Calculations on ScPt2Ga (space group P63/mmc) with DFT-r2SCAN yield a phonon-limited resistivity at 300 K of 27.1 μΩ cm.
Calculations on NbCdCl4 (space group C2/m) with HSE06+D3(BJ) yield a lowest optical phonon at the zone centre (negative if imaginary) of 25.15 cm⁻¹.